Calculated properties

Task: estimate the B3LYP-D4/C-PCM with 12 explicit outer waters result for aqueous [Ti(NH2O)(OH)3(H2O)] (roughly octahedral, singlet, ligand bound by 1 O on N and 1 amine N; ligand, in any protonation state: hydroxylamine).
Answer: mean bond length from Ti to the ligand's O on N 1.917 Å, ⟨r(Ti–N_amine)⟩ 2.095 Å, average titanium–hydroxide bond distance 1.850 Å, average titanium–water bond length 2.696 Å, number of H-bonds donated to outer-shell waters 7 and number of H-bonds accepted from outer-shell waters 5